Compound  Space group  Functional  ρλ along the worst axis [×10⁻¹⁶ Ω m²]
tetragonal SnFeYLa₂  P4/mmm  r2SCAN  32.2